{"formula": "Ru2CoAl2", "sg": "I4/mmm, tetragonal", "xc": "DFT (r2SCAN)", "atomic volume [Å³/atom]": 13}
{"formula": "Co5CuGa4", "sg": "P4/mmm", "xc": "DFT (r2SCAN)", "remark": "doubtful", "D(E) averaged from about 0.2 eV below to about 0.2 eV above EF [states/eV per atom]": 0.597, "spin polarization near the Fermi level [%]": -48.31, "largest single-site spin moment (m_max) [μB]": 1.234}
{"formula": "Ga5Al3N6P2", "sg": "Cm, monoclinic", "case": "Ge_P (next to 3 Al and 1 Ga), 1/4 substitution", "xc": "DFT (r2SCAN)", "D(E) averaged from about 0.4 eV below to about 0.4 eV above EF [states/eV per atom]": 0.043}
{"formula": "selenium monosulfide", "sg": "P2_12_12_1, orthorhombic", "case": "As_S (site 2 of 2), 1/16 substitution", "xc": "r2SCAN+D3(BJ)", "ΔE_sub [eV]": 0.6}
{"formula": "SrMgTiPt2", "sg": "I-4m2", "xc": "DFT (PBEsol)", "elastic stiffness coefficient c33 [GPa]": 149.3, "elastic stiffness coefficient c44 [GPa]": 26.70, "Hill-averaged Poisson ratio": 0.364, "polycrystalline longitudinal sound velocity [km/s]": 3.889, "shear sound speed (polycrystalline) [km/s]": 1.799, "Debye characteristic temperature from elastic data [K]": 219.8}
{"formula": "K3H2F", "sg": "I4/mmm, tetragonal", "case": "neutral Vac_K (next to 4 F and 2 H), 30-atom host supercell, chemical potentials taken from the elemental phases", "xc": "DFT (r2SCAN)", "defect formation energy [eV]": 3.5}
{"formula": "ZrIr2In", "sg": "I4/mmm, tetragonal", "case": "Al_In, 1/8 substitution", "xc": "BLYP", "remark": "doubtful: it includes the strain energy of another functional's geometry", "ΔE_sub [eV]": -1.7}
{"formula": "ordered GaTe0.625S0.375", "sg": "P3m1, trigonal", "xc": "PBE0", "calculated largest energy gap near the Fermi level [eV]": 1.301, "calculated highest occupied to lowest unoccupied eigenvalue gap [eV]": 1.301}
{"formula": "NbVMoSi2", "sg": "Cmmm", "xc": "LAK", "D(E) averaged from about 0.4 eV below to about 0.4 eV above EF [states/eV per atom]": 0.623}
{"formula": "SbGaTe3", "sg": "P-1, triclinic", "xc": "HSE06+D3(BJ)", "calculated largest energy gap near the Fermi level [eV]": 0.535, "calculated highest occupied to lowest unoccupied eigenvalue gap [eV]": 0.535}
{"formula": "Mn5FePt2Ni8", "sg": "P-1, triclinic", "xc": "MACE-MPA-0 (machine-learned potential)", "GH [GPa]": 76.34, "Young's modulus (Voigt–Reuss–Hill average) [GPa]": 197.0, "maximum zone-centre phonon frequency ω_max of the modelled cell [1/cm]": 255.6, "ΔE_mix vs. C2/m Fe3PtNi4 and C2/m Mn3PtNi4 [meV per atom]": 0.260, "Hill-averaged Poisson ratio": 0.290, "polycrystalline longitudinal sound velocity [km/s]": 5.093}
{"formula": "(001)-oriented rock salt lead polonide surface", "case": "9.9-Å-thick slab", "xc": "DFT (r2SCAN)", "calculated E_gap [eV]": 0.7}
{"formula": "Fe2Pt4Ni3", "sg": "C2/m, monoclinic", "xc": "DFT (PBEsol)", "mean Fe–neighbor distance (12 nearest neighbors) [angstrom]": 2.629}
{"formula": "TcCl3", "sg": "R-3m", "xc": "DD-PBE0", "calculated largest energy gap near the Fermi level [eV]": 1.789, "calculated highest occupied to lowest unoccupied eigenvalue gap [eV]": 1.789}
{"formula": "magnesium boron nitride", "sg": "P4/mmm, tetragonal", "case": "neutral Vac_B, 56 atoms/cell", "xc": "DFT (r2SCAN)", "largest single-site spin moment (m_max) [μB]": 0.414}
{"formula": "KBaSb", "sg": "F-43m, cubic", "case": "Te_Sb, 1/8 substitution", "xc": "DFT (r2SCAN)", "lattice parameter a [angstrom]": 8.248}
{"formula": "lutetium orthovanadate", "sg": "Cmcm, orthorhombic", "case": "Ta_V, 1/6 substitution", "xc": "DFT (r2SCAN)", "lattice parameter a [angstrom]": 5.823, "cell length b [angstrom]": 8.634, "lattice parameter c [angstrom]": 6.916, "mean distance between the dopant and its 4 nearest neighbours [angstrom]": 1.848, "relative change in volume per atom [%]": 1.370}
{"formula": "Pt2S2SeTe", "sg": "Cm", "case": "neutral Se vacancy (site 1 of 2), 36-atom cell, from the pure elements", "xc": "DFT (LDA)", "remark": "doubtful: it includes the strain energy of another functional's geometry", "defect formation energy [eV]": 2.0}
{"formula": "Ta3ReSe8", "sg": "Imm2, orthorhombic", "xc": "DFT (r2SCAN)", "remark": "doubtful: it includes the strain energy of another functional's geometry", "ΔEf [eV/atom]": -0.8}
{"formula": "Cs2BaCd2Se4", "sg": "C2/m, monoclinic", "xc": "SevenNet-0+D3(BJ) (machine-learned potential)", "softest optical mode frequency at q = 0 (negative if unstable) [1/cm]": 37.33}
{"formula": "(010)-oriented FeGeOS surface", "sg": "P2_12_12_1, orthorhombic", "case": "7.2-Å-thick slab", "xc": "rev-vdW-DF2+U", "remark": "doubtful", "WF [eV]": 5.0}
{"formula": "LiF2H", "sg": "R-3m, rhombohedral", "xc": "vdW-DF2", "ΔEf [eV/atom]": -2.5, "lab value": "formation enthalpy -945.3 kJ/mol (298 K)"}
{"formula": "rhombohedral barium bismuthate", "sg": "R-3, rhombohedral", "xc": "vdW-DF3-opt2", "calculated direct band gap [eV]": 1.105}
{"formula": "(10-10)-oriented MgSc2B6 surface", "sg": "P6/mmm, hexagonal", "case": "14.0-Å-thick slab", "xc": "WC", "calculated E_gap [eV]": 0.0}
{"formula": "CuAl2Se4", "sg": "I-42m, tetragonal", "xc": "hybrid DFT (HSE06)", "remark": "doubtful: it includes the strain energy of another functional's geometry", "ΔEf [eV/atom]": -0.7}
{"formula": "YSc4Hf", "sg": "Amm2", "xc": "DFT (PBEsol)", "atomic volume [Å³/atom]": 24}
{"formula": "(10-10)-oriented Y3Rh2PdIn3 surface", "sg": "P-62m, hexagonal", "case": "12.9-Å-thick slab", "xc": "DFT (r2SCAN)", "mean nearest-neighbor separation [angstrom]": 2.803, "vertical distance between the film's topmost and bottommost nuclei [angstrom]": 11.43, "minimum distance between any two atoms [angstrom]": 2.736}
{"formula": "Sc2C", "sg": "P-3m1", "case": "Na substituting for Sc, 1 in 18", "xc": "DFT (PBEsol)", "D(E) averaged from about 0.4 eV below to about 0.4 eV above EF [states/eV per atom]": 0.772}
{"formula": "Fe5Co", "sg": "P-3m1, trigonal", "xc": "vdW-DF2", "magnetic moment [μ_B/atom]": 2.1}
{"formula": "InAlAsSb", "sg": "Pmn21", "case": "(100) surface, 15.1 Å film", "xc": "DFT (r2SCAN)", "surface energy σ [J m⁻²]": 0.5}
{"formula": "CoPd2Ni5", "sg": "Immm, orthorhombic", "xc": "DFT (r2SCAN)", "ΔEf [eV/atom]": 0.1}
{"formula": "(100)-oriented copper(II) molybdate surface", "sg": "Cmcm, orthorhombic", "case": "8.4-Å-thick slab", "xc": "r2SCAN+rVV10", "remark": "doubtful", "magnetic moment [μ_B/atom]": 0.1}